Simulation summary

Calculations on Cr$_{\mathrm{Hf}}$ in ordered Hf$_{0.5}$Zr$_{0.5}$O$_2$ in Pc (polar orthorhombic phase, Hf and Zr in alternate (001) planes, charge -1, spin 3/2, about C1 symmetry, nucleus: O with 2 Zr at 2.08 to 2.21 Å, 1 Cr at 2.21 Å and 1 Hf at 2.24 Å, 2.21 Å from the atom with the most spin) with DD-PBE0 on HSE06 geometries yield a ¹⁷O isotropic hyperfine coupling constant of -2.81 MHz, a ¹⁷O anisotropic hfi parameter (A∥ − a)/2 of -0.79 MHz, a nuclear quadrupole coupling constant of ¹⁷O of -1.77 MHz and a net spin within the atom's Voronoi cell of 0.015 electrons.